Computed values

Compound & Case & Method & Remark & Hf 4f7/2 relative binding energy (substrate line set to zero) [eV] \\
\hline
hydroxylated monoclinic HfO₂ (1̄11) facet with 2.3 terminal OH and 2.3 μ-OH groups per nm² & surface Hf atom (bonded to 7 O; 1.5 Å below the adsorbate-free surface's top heavy atom) beside reacted Ta(NtBu)(NEt2)3 (turned into C16H40N4Ta (with H from the slab, on O)), θ = 0.57 nm⁻² & PBEsol ΔSCF on r2SCAN+rVV10 geometries & its lab check passed, but had no case like this; other products may be lower; less sure for a transition metal in a compound & -0.21 \\